DFT results

formula, space group, system, functional, remark, result
Zn3Rb2SiP4, Ibam, -, r2SCAN+rVV10, -, mean atomic volume 22.1 Å^3/atom
Pt3Sr3Si, Pmmn, -, r²SCAN, -, magnetic moment 0.00 μB per atom
zircon-type LuAsO4, -, -, HSE06, -, calculated band gap Eg 5.98 eV
Cu3Sr4Si, P-6m2, -, r2SCAN+rVV10, -, formation energy per atom -0.20 eV per atom
Nd2O2CN2, P-3m1, -, DD-RSH-CAM, 4f levels left out, calculated difference between the lowest direct and fundamental band gaps (E_dir − Eg) in DD-RSH-CAM 0.00 eV
La2Te, I4/mmm, -, "the Boltzmann equation for a metal (on r2SCAN's electron-phonon coupling, with PBEsol's spin-orbit correction)", -, "electron λ_mfp (300 K, r2SCAN, any SOC correction applied) 3.1 nm; phonon-limited electrical resistivity at 300 K 68.62 μΩ·cm; r2SCAN resistivity of a square wire of width 8 nm at 300 K, including any spin-orbit correction 72.8 μΩ·cm; Drude relaxation time at 300 K (r2SCAN, with any spin-orbit correction) 6.2 fs; ratio of worst-direction to best-direction resistivity in r2SCAN, after any SOC correction 2.98; minimum over directions of the phonon-limited resistivity ρ at 300 K (r2SCAN, with SOC correction if any) 53.42 μΩ·cm"
FeBi2NaO6, R3, -, r2SCAN+U, -, incompressibility 113 GPa
Ba2Zn3In5, Ibam, -, isotropic Eliashberg theory in r2SCAN, -, Tc from the isotropic Eliashberg equations using r2SCAN with any SOC correction applied 0.6 K
Mo3Gd2O12, C2/c, -, r2SCAN+U+rVV10, -, shear modulus μ 33 GPa; elastic modulus 87 GPa
Bi3InSe6, R3m, -, r2SCAN+rVV10, -, "phonon mean free path at which the normalized cumulative κL reaches 0.5 (BTE with r2SCAN, T = 300 K) 15.3 nm; isotope-pure κph at T = 300 K, averaged over directions (BTE, r2SCAN) 1.00 W m⁻¹ K⁻¹; τ_4ph⁻¹/τ_tot⁻¹ for heat-carrying modes (r2SCAN-BTE, T = 300 K) 10.8 %; maximum directional lattice thermal conductivity at 300 K from the Boltzmann transport equation with r2SCAN 1.29 W m⁻¹ K⁻¹"
SnMg3La4, R-3m, -, r²SCAN, -, magnetic moment 0.00 μB per atom
Mn4Dy3CaSi4, P4mm, -, r²SCAN, -, mean atomic volume 19.4 Å^3/atom
PbZrO4, Cmmm, -, HSE06, -, calculated Eg^dir 2.52 eV; calculated Eg (with SOC) 2.55 eV
Rh2BaB2, I4/mmm, -, "phonons alone in r2SCAN, at 300 K", -, electron mean free path λ (300 K) 12.5 nm; phonon-limited electrical resistivity at 300 K 24.94 μΩ·cm
beta-HfMo2O8, C2/c, "gap: HSE06, wavelength: 589, thickness: 500", "r2SCAN with independent particles and HSE06's gap, at 589 nm", -, real part of the refractive index at 589 nm (provided the direct gap exceeds the photon energy) 2.227; double refraction at 589 nm (if that is longer than the direct-gap wavelength) 0.171
SnDy3Se2, Immm, -, r2SCAN+rVV10, -, "r2SCAN full-QHA average linear CTE at 300 K 11.6 ppm/K; absolute ratio of negative- to positive-Grüneisen mode contributions to thermal expansion at 300 K, calculated with r²SCAN 0.00 %; Eα² at 300 K (Young's modulus E, mean linear CTE α from dispersion-corrected r2SCAN) 14.0 J/(m³ K²)"